Calculated properties

crystal  case  theory  remark  result
amorphous Ga-Zn-O with Ga:Zn = 2:1  metal with a share of the trapped electrons at interstitial H (charge -1; with two electrons trapped on metals)  HSE06 ΔSCF on r2SCAN geometries  not checked against measurements; a learned potential made the glass; without the cell's charged background, about 0.2 eV higher per unit of positive charge; most sites include a lasting rearrangement of the glass; most sites are probably less stable than at charge +1  average Ga 2p binding energy shift for 7 sites occupied by Ga, with respect to the Ga average in the defect-free film -0.53 eV; Ga 2p CLS (min. of 7 Ga sites, site BE minus average Ga BE in the defect-free film) -0.86 eV; shift in Ga 2p core-electron binding energy (ΔCEBE) from the Ga average of the film without defects, maximum of 7 gallium sites -0.20 eV
amorphous Ga-Zn oxide (Ga:Zn = 1:1)  Ga atom (neighbours O at 1.83, 1.85 and 1.91 Å; H at 1.56 Å; nearest metal Zn at 2.85 Å; 1.56 Å from the defect) at interstitial H (charge -1; as H on metal; nearest metals Ga at 1.6 Å, Zn at 2.4 Å, Ga at 3.0 Å, Ga at 3.2 Å and Zn at 3.3 Å)  r2SCAN ΔSCF  not checked against measurements; a learned potential made the glass; usually not the lowest form at this charge; without the cell's charged background, about 0.2 eV higher per unit of positive charge  Ga 2p XPS binding energy shift vs. the mean over Ga atoms in the defect-free film -0.38 eV